Simulation summary

- ZrSe3 in P21/m, +2% uniaxial strain along [010]: GFN1-xTB (tight binding) total energy per atom referenced to zero strain 2.443 meV atom⁻¹, σ_uniaxial (tensile > 0) 1.791 GPa